Calculated properties

Within r2SCAN+rVV10, PtTeCl2 (P-1) is found to have a cell volume per atom of 24 Å^3/atom.
Ti3MoRu4 (P4/mmm) was studied in PET-OMat-S (machine-learned potential), where its c44 equals 104.6 GPa, its Poisson's ratio from the Hill-averaged bulk and shear moduli equals 0.295, its isotropic aggregate VP equals 6.288 km s⁻¹, its speed of sound (shear waves, polycrystal) equals 3.390 km s⁻¹ and its Debye characteristic temperature from elastic data equals 460.2 K.